Computed values

1. Cs(NH3)2Cl in #15: r²SCAN+rVV10 electron effective mass me* along the b direction 0.47 m₀, me* at 12° from [101] 0.50 m₀, me* at 8° from [10−1] 0.52 m₀
2. La3CoWO6S3 in #176: r2SCAN in-plane (ab) electron effective mass 12 m₀, electron mass parallel to the c-axis 1.2 m₀
3. CsLiPr2S4 in Cmcm: r²SCAN+rVV10 electron effective mass along [100] 0.30 m₀, electron effective mass me* along the b direction 0.85 m₀, electron mass parallel to the c-axis 1.7 m₀
4. BiSbSe3 in #62: r²SCAN+rVV10 electron effective mass me* along the b direction 0.13 m₀, electron effective mass along [100] 0.31 m₀, electron mass parallel to the c-axis 0.89 m₀
5. Rb2LiInAs2 in #72: r²SCAN+rVV10 electron mass parallel to the c-axis 0.16 m₀, electron effective mass along [100] 0.17 m₀, electron effective mass me* along the b direction 0.19 m₀
6. Na3LiTi2O6 in #12: r2SCAN me* (2° from a*) 3.0 m₀, electron effective mass me* along the b direction 3.2 m₀, electron m* at 2° relative to the c axis 5.1 m₀
7. Na2In2Te3S in #5: r²SCAN+rVV10 me* at 3° from [10−1] 0.22 m₀, electron effective mass perpendicular to that direction 0.27 m₀
8. C14H13ClN2PdS in P-1: r²SCAN+rVV10 electron effective mass along [100] 4.1 m₀